First-principles data

* cubic diamond (carbon), point defect Ag_C, neutral, 3 unpaired electrons, 1e20 defects/cm³: r2SCAN + T-matrix and Boltzmann transport (remark: this method missed its lab check; leaves out scattering by the defect's spin or reorientation) mean phonon-defect scattering rate (4 THz) 16 ns⁻¹, mean phonon-defect scattering rate (6 THz) 480 ns⁻¹, mean phonon-defect scattering rate (8 THz) 46 ns⁻¹, mean phonon-defect scattering rate (12 THz) 47 ns⁻¹, mean phonon-defect scattering rate (16 THz) 100 ns⁻¹, mean phonon-defect scattering rate (24 THz) 110 ns⁻¹
* c-boron nitride, point defect Cu_i, charge -1, no free-carrier scattering, 1e20 defects/cm³: PBEsol (partly with r2SCAN force constants) + T-matrix and Boltzmann transport (remark: the same calculation in r2SCAN missed its lab check on dopants that give free carriers; the defect's scattering is probably a little low; from a small supercell, whose images affect the defect strongly) mean phonon-defect scattering rate (3 THz) 1.7 ns⁻¹, mean phonon-defect scattering rate (4 THz) 11 ns⁻¹, mean phonon-defect scattering rate (6 THz) 370 ns⁻¹, mean phonon-defect scattering rate (8 THz) 210 ns⁻¹, mean phonon-defect scattering rate (12 THz) 210 ns⁻¹, mean phonon-defect scattering rate (16 THz) 180 ns⁻¹